* BaCd2P2 (P-3m1), neutral Ba vacancy, 30-atom cell: DFT (r2SCAN) mean radial shift ⟨Δr⟩ of the defect's first neighbours (negative if inward) 0.066 Å, maximum change in position of a host atom 0.090 Å
* rock-salt PbSe (Fm-3m): DFT (r2SCAN) calculated bandgap 0.66 eV [measured: band gap = 0.28 eV (direct)]
* β-CuGaO₂ (100) surface, 10.7 Å film: MACE-MPA-0 (machine-learned potential) surface energy γ 0.66 J m⁻²
* molybdenum carbide (MoC), (11-20) film, about 7 Å thick, with P for the outermost C: DFT (LDA) work function Φ 4.77 eV